Calculated properties

A surface Al atom (bonded to 6 Ru and 3 Al, and to Cl of the adsorbate; level with the adsorbate-free surface's top heavy atom) beside reacted SiMe3Cl (split into C2H6Si (on Ru), CH3 (on Ru) and Cl (on Al and Ru)) on bare, unpassivated (110) RuAl (at a coverage of 1.00/nm²) was studied in RPBE ΔSCF on r2SCAN+rVV10 geometries (remark: its lab check passed, but had no case like this; other products may be lower), where its Al 2p3/2 binding energy shift relative to the substrate peak equals 0.60 eV.
Within r2SCAN ΔSCF on r2SCAN+rVV10 geometries, an Al atom (bonded to 3 C, and to O of the surface) of intact adsorbed AlEt3 on (2×1)-reconstructed Si(100) surface with one Si–OH and one Si–H per dimer, all Si–OH on the same side of the row (at a coverage of 0.85/nm²) (remark: not checked against measurements) is found to have an Al 2p3/2 core-level shift relative to Al bonded to 3 C in gas-phase AlEt3 of -2.40 eV, an initial-state part of the Al 2p3/2 shift (relative to Al bonded to 3 C in gaseous AlEt3) of -1.01 eV and a final-state (screening) part of the Al 2p3/2 shift (relative to Al bonded to 3 C in gaseous AlEt3) of -1.39 eV.
A surface Al atom (bonded to 4 O, and to O of the adsorbate; 2.4 Å below the adsorbate-free surface's top heavy atom) beside reacted CO2 (turned into CHO3 (with OH from the slab, on Al)) on amorphous Al$_2$O$_3$ surface with OH at an areal density of 7.2 nm⁻² (at a coverage of 0.90/nm²) was studied in PBEsol ΔSCF on r2SCAN+rVV10 geometries (remark: one small patch, and a learned potential made the glass; the surface is metastable, as it has a lower form; other products may be lower), where its Al 2p3/2 binding energy shift relative to the substrate peak equals 1.07 eV.
Within PBEsol ΔSCF on r2SCAN+rVV10 geometries, a surface Al atom (bonded to 6 Ni and 4 Al, and to Zn of the adsorbate; level with the adsorbate-free surface's top heavy atom; one of 2 alike) beside intact adsorbed ZnMe2 on bare, unpassivated (110) NiAl (at a coverage of 1.08/nm²) (remark: its lab check passed, but had no case like this; at best metastable, as a reacted form is lower) is found to have an Al 2p3/2 binding energy shift relative to the substrate peak of 0.02 eV.
A surface Al atom (bonded to 3 N, and to Cl of the adsorbate; level with the adsorbate-free surface's top heavy atom; one of 2 alike) beside intact adsorbed AlCl3 on bare, unpassivated (10-10) AlN (at a coverage of 1.08/nm²) was studied in r2SCAN ΔSCF on r2SCAN+rVV10 geometries (remark: its lab check passed, but had no case like this; at best metastable, as a reacted form is lower), where its Al 2p3/2 binding energy shift relative to the substrate peak equals 0.50 eV, its Al 2p3/2 core-level shift excluding final-state screening, relative to the same line of the substrate equals 0.37 eV and its Al 2p3/2 core-level shift from the substrate line (final-state part only) equals 0.13 eV.
Within PBEsol ΔSCF on r2SCAN+rVV10 geometries, an Al atom (bonded to 3 Cl, and to O of the surface) of intact adsorbed AlCl3 on TiN(111) with a mixed O/OH termination (O:OH = 2:1) filling all sites of the next N layer (at a coverage of 1.08/nm²) (remark: not checked against measurements; an idealized termination) is found to have an E$_B$(Al 2p3/2) + Φ(adsorbate-free surface) − E$_B$(Al 2p3/2 of Al bonded to 3 Cl in gas-phase AlCl$_3$) of -3.81 eV.
Within RPBE ΔSCF on r2SCAN+rVV10 geometries, an Al atom (in CH3Al; bonded to C, and to 4 W of the surface) of reacted AlMe3 (split into CH3Al (on W) and 2 × CH3 (on W)) on bare W(110) (coverage 0.88 per nm²) (remark: not checked against measurements; other products may be lower) is found to have a core-level Al 2p3/2 binding-energy shift (relative to Al bonded to 3 C in gaseous AlMe3, after adding the adsorbate-free surface's work function) of -2.66 eV.